Q: What does DFT (PBEsol) give for Ru randomly substituted for Ti in TiSi2 in Fddd, no. 70 (defect-to-lattice-site ratio 6.2:100, corresponding to 19% of the titanium positions)?
A: The typical nearest-neighbor distance d(Ru–Ru) is 4.14 Å, the typical nearest-neighbor distance from Ru to Ti is 3.14 Å, the typical nearest-neighbor distance from Ru to Si is 2.50 Å, the typical nearest-neighbor distance d(Ti–Ti) is 3.14 Å, the typical nearest-neighbor distance from Ti to Si is 2.52 Å and the typical nearest-neighbor distance d(Si–Si) is 2.49 Å.